r2SCAN+D3(BJ) predicts that GeCl3 in R-3 (at 1 GPa) has a calculated band-gap energy of 3.98 eV.
MN15-L gives Mn3Co4Pt in P-4m2 (remark: doubtful) a calculated band-gap energy of 0.00 eV.
PET-OMat-S (machine-learned potential) predicts that Zr6VCrMn8 in I4/mmm, No. 139 has a bulk elastic modulus of 100 GPa.
SevenNet-l3i5 (machine-learned potential) gives Ru3Ge4 in R-3m, No. 166 a volume of 16.3 Å3/atom.
r²SCAN gives LaIn2BiSe4 in P2/m, No. 10 ((010)-plane biaxial strain: -2.4%) a reflectivity R(λ = 589 nm) of 44.92 %, an optical constant n at 589 nm of 4.116, an optical extinction coefficient at a wavelength of 589 nm of 1.929, an optical constant n at 193 nm of 0.994 and an optical extinction coefficient at a wavelength of 193 nm of 1.925.
MS1 predicts that TaNbRh6 in P4/mmm, No. 123 has an E_f of -0.64 eV per atom.
MACE-MPA-0 (machine-learned potential) gives Pb7S5Se2 in R-3m (at 4 GPa) a volume of 26.2 Å3/atom.
r²SCAN gives Gd2MoO2 in I4/mmm (+1% uniaxial strain along [001]) a DOS near E_F (about ±0.2 eV) of 0.129 states/eV per atom, a spin polarization near E_F of -51.05 % and a max. atomic spin moment m_s of 6.783 Bohr magnetons.
PBEsol+DMFT gives Cr2CN in P-6m2, No. 187 a maximum PM-phase persistent d-shell moment of 0.226 Bohr magnetons, a maximum short-time (τ = 0) d-shell moment of 1.886 Bohr magnetons and a quasi-particle mass in units of the bare band mass of 1.348.
PET-MAD-S 1.6 (machine-learned potential) gives PbSi7C3Ge5 in R3m, No. 160 (at p = 12 GPa) a volume of 16.3 Å3/atom.
r2SCAN+rVV10 gives In2CaF4 in I4/mmm an E_f of -2.92 eV per atom.
GGA-PBEsol gives UHg2 in P6/mmm (+1.2% biaxial strain in the (0001) plane) a DOS near E_F (about ±0.2 eV) of 1.419 states/eV per atom, an average electron speed at the Fermi level of 1.979 10⁵ m/s, a spin polarization near E_F of 62.64 %, a max. atomic spin moment m_s of 2.595 Bohr magnetons, a strain energy of 3.578 meV per atom and an average in-plane stress (tensile positive) of 2.226 GPa.
GGA-PBEsol predicts that Ir2Cu3Al3 in P3m1, No. 156 ((0001)-plane biaxial strain: +0.5%) (remark: doubtful) has an average in-plane stress (tensile positive) of 1.823 GPa.
HSE predicts that Eu2SnSeTe2 in Imm2 has a total magnetic moment per atom of 2.33 Bohr magnetons per atom.
GGA-PBEsol predicts that TiCu7 in P-6m2, No. 187 has a volume of 12.0 Å3/atom.
SCAN predicts that Pb2MgSn2S5 in R-3m, No. 166 (remark: doubtful: it includes the strain energy of another functional's geometry) has an E_f of -0.69 eV per atom.
GGA-PBEsol gives Co3PdNi4 in C2/m, No. 12 ((100)-plane biaxial strain: -2%) a DOS near E_F (about ±0.2 eV) of 1.062 states/eV per atom, a spin polarization near E_F of -69.52 %, a max. atomic spin moment m_s of 1.719 Bohr magnetons, a strain energy of 9.203 meV per atom and an average in-plane stress (tensile positive) of -6.980 GPa.
DFT-LDA gives Hg3SeTe2 in I-4m2 an E_f of -0.13 eV per atom.
r²SCAN gives Zn2Si2PSb2As in C2, No. 5 ((001)-plane biaxial strain: +3%) a strain energy of 16.53 meV per atom and an average in-plane stress (tensile positive) of 3.631 GPa.
r²SCAN predicts that orthorhombic SrCuO2 (at p = 5 GPa) has a DOS near E_F (about ±0.2 eV) of 0.166 states/eV per atom.
GGA-PBEsol gives NiTaF6 in Fm-3m (remark: doubtful) an E_f of -2.51 eV per atom.
GGA-PBEsol predicts that PtTi in P213, No. 198 (in the PtAl lattice) has a Voigt–Reuss–Hill shear modulus of 5.17 GPa, a Young's modulus (Voigt–Reuss–Hill average) of 15.43 GPa, a single-crystal elastic constant C11 of 291.7 GPa, a single-crystal elastic constant C12 of 280.8 GPa, a single-crystal elastic constant C44 of 4.99 GPa and a Voigt-Reuss-Hill Poisson ratio ν_VRH of 0.491.
SevenNet-l3i5 (machine-learned potential) predicts that CrBiS2 in C2/m, No. 12 has a Voigt–Reuss–Hill shear modulus of 10.87 GPa, a Young's modulus (Voigt–Reuss–Hill average) of 30.99 GPa, a maximum phonon frequency at Γ (simulation cell) of 348.6 cm-1 and a Voigt-Reuss-Hill Poisson ratio ν_VRH of 0.425.
PET-OMat-S (machine-learned potential) predicts that CdBiSeS in R3m, No. 160 has a lowest optical-branch frequency at the BZ center (negative for an imaginary mode) of 61.73 cm-1.